a-InGaO (In:Ga = 2:1), O atom (bonded to 3 Ga; 3.92 Å from the defect) at interstitial H (charge -1; as H on metal; nearest metals In at 1.7 Å, In at 2.7 Å, In at 2.9 Å, In at 3.3 Å and In at 3.4 Å); r2SCAN (remark: such values missed their lab check; a learned potential made the glass; usually not the lowest form at this charge; includes a lasting rearrangement of the glass); ¹⁷O NMR quadrupolar coupling parameter C_Q 5.56 MHz; electric-field-gradient (EFG) asymmetry η 0.11
amorphous-phase GeS2, reaction Ge-S + HBr → Ge-Br + H-S of one molecule with one Ge-S bond, at one 2.22 Å bond picked as typical, with the attacked Ge bonded to 4 S, and the leaving S to 2 Ge at an angle of 106° to the bond; PBE0-D3(BJ) on r2SCAN+rVV10 geometries (remark: a learned potential made the glass); calculated band gap at Γ of the host cell before the molecule is added 3.00 eV; calculated Γ-point band gap of the supercell in the pre-reaction complex 3.04 eV; calculated band gap Eg of the simulation cell (Γ point, product) 3.06 eV
o-HfO2 (space group Pca21), Ta(Hf)–H(i), charge -3, spin 1/2, about C1 symmetry, nucleus: O with 3 Hf at 2.03 to 2.13 Å, 3.26 Å from the atom with the most spin; HSE06 (remark: the electron may be partly the host's own); ¹⁷O principal hyperfine coupling constant (smallest in magnitude) -8.30 MHz; principal component of A(¹⁷O) with the second-largest magnitude -8.35 MHz; largest-magnitude principal value of the ¹⁷O hyperfine tensor -14.5 MHz; core-polarization contribution to the ¹⁷O isotropic hyperfine coupling constant 1.33 MHz
gaseous ZrCl2(NH2)2, name: diamidodichlorozirconium; binary-encounter-Bethe (BEB) theory on G0W0 levels//ωB97X-D3(BJ) (remark: not checked against measurements); total ionisation cross section σ_ion for 12 eV electrons 0.476 Å²; total ionisation cross section σ_ion for 15 eV electrons 2.95 Å²; total ionisation cross section σ_ion for 20 eV electrons 7.02 Å²; total ionisation cross section σ_ion for 30 eV electrons 12.3 Å²; total ionisation cross section σ_ion for 50 eV electrons 16.4 Å²; total ionisation cross section σ_ion for 70 eV electrons 17.2 Å²
SiH3 adsorbed on the (111) surface of Ir precovered with 2.5 Me-amd per nm², 1.61 nm² cell, Me-amd: N,N'-dimethylacetamidinate; rev-vdW-DF2 (remark: this method missed its lab check on clean surfaces; a bond is so stretched that an adsorbate may be little more than its pieces); formation energy ΔEf with respect to gaseous SiH4 and H2 -1.99 eV
gallium nitride (GaN), As(N)–Li(Ga), charge +1, spin 1/2, about C1 symmetry, nucleus: Ga with 4 N at 1.93 to 1.97 Å and 1 Li at 2.58 Å, 4.12 Å from the atom with the most spin; DD-PBE0 on HSE06 geometries (remark: a lower, rearranged state exists; the isotropic part lacks core polarization); ⁶⁹Ga isotropic hyperfine coupling -21.6 MHz; dipolar hyperfine coupling T(⁶⁹Ga) (A∥ = A_iso + 2T) 1.92 MHz
4H-SiC(0001) passivated with one OH group per surface silicon, band of the Si-O stretch of OH bonded to Si (the lower in wavenumber of 2 such; 8 modes per cell) at the reacting site before the step O-H* + MoO2Cl2 → O-MoO2Cl* + HCl, 1.0 nm² cell; r2SCAN+rVV10 (remark: an idealized termination); mean bond length ⟨r⟩ of the stretching bonds 1.654 Å; bond-parallel Cartesian force constant k∥ between the two bonded atoms 23.5 eV/Å²
molybdenum sulfide (MoS2) (space group P63/mmc), 2H polytype, in tension along [0001], other stresses relaxed; r2SCAN+rVV10; ρv² of the slowest elastic wave at 8.8% elongation 2.7 GPa
hafnon (HfSiO4), point defect Cu(Hf), net spin 1 μB at charge -2 and 0 μB at charge -3; HSE06 (remark: such energies were too low in their lab check); photon energy of vertical emission on electron capture at charge -2, if radiative 0.97 eV; vertical optical transition energy for electron ionization at q = -3 2.99 eV; vertical luminescence energy for valence-band hole capture, initial defect charge -3 4.26 eV; E_abs for hole photoemission to the valence band from q = -2 (vertical) 6.27 eV
amorphous In-Ga-Zn oxide (In:Ga:Zn = 1:1:2), Zn atom (bonded to 4 O; 3.59 Å from the defect) at an O vacancy (charge 0; the missing O was bonded to 1 In, 1 Ga and 2 Zn; nearest metals Zn at 1.8 Å, In at 1.9 Å, Zn at 1.9 Å, Ga at 2.5 Å and Zn at 3.4 Å); HSE06 on r2SCAN geometries (remark: such values missed their lab check; a learned potential made the glass); C_Q (e²qQ/h) of ⁶⁷Zn 19.7 MHz
Mo (space group Im-3m), ordered alloy with Te on 1 of 16 Mo sites, neutral Mo15Te cell of symmetry Pm-3m, in tension along [100], other stresses relaxed; PBEsol; Cauchy stress at 13.8% tensile strain 22.2 GPa; Cauchy stress at 15% tensile strain 21.3 GPa
second intermediate in the aqueous cleavage of the Si-Ge bond of Si(GeH3)(OH)2-GeH3 (a cluster model of SiGe) by HF with HCl, 3 further explicit waters, etchant at 1 mol/L, its parts already together, associative path; at this point: adduct; ωB97M-V/SMD//B3LYP-D4; Wiberg bond index of the Si–Ge bond to the leaving group 0.75; charge of the central Si in Knizia's intrinsic atomic orbital scheme 1.30 e; IAO partial charge of the leaving germanium atom -0.02 e; Wiberg bond index of the newly formed Si–F bond 0.42
α-quartz SiO2 (space group P3221), Mg on Si's site next to P on Si's site, net spin 1 μB at charge +2 and 0 μB at charge +1; HISS (remark: it has rearranged away from the named sites); mass-weighted atomic displacement between the relaxed +2 and +1 charge states 3.40 amu^½ Å; largest atomic displacement between the +2 and +1 charge states 0.45 Å
gaseous Sc(MeCp), name: (methylcyclopentadienyl)scandium; G0W0@ωB97X-D3(BJ)//ωB97X-D3(BJ) (remark: not checked against measurements); binding energy of occupied level 7 counted down from the HOMO, degenerate levels counted once 12.8 eV; binding energy of occupied level 8 counted down from the HOMO, degenerate levels counted once 13.5 eV; binding energy of occupied level 9 counted down from the HOMO, degenerate levels counted once 14.7 eV; binding energy of occupied level 10 counted down from the HOMO, degenerate levels counted once 14.7 eV; binding energy of occupied level 11 counted down from the HOMO, degenerate levels counted once 16.7 eV; binding energy of occupied level 12 counted down from the HOMO, degenerate levels counted once 17.6 eV
Ru(acac)2(CO)2(ads) → Ru(acac)2(CO)(ads) + CO(ads) on B-precovered Ru(0001) (23.9 B/nm²), 1.59 nm² cell, acac: acetylacetonate; harmonic transition-state theory on r2SCAN+rVV10//rev-vdW-DF2 (remark: the same calculation in rev-vdW-DF2 missed its lab check on clean surfaces' barriers; the barrier may be too high, as the path starts above the reactants' lowest state; the saddle has no imaginary mode on a rigid slab; the surface itself rearranges; the search may have missed a lower arrangement of the layer; may be too fast, as any rise to the separated fragments isn't counted); log10 of the reaction probability per gas-surface collision at 300 °C -0.4
the gas-phase protolysis MoCl4 + PH3 → Mo(PH2)Cl3 + HCl; r2SCAN-D4//ωB97X-D3(BJ) (remark: the same calculation in ωB97M-V missed its lab check on activation energies); activation enthalpy at 298 K relative to the separated reactants on the triplet surface 73.6 kJ/mol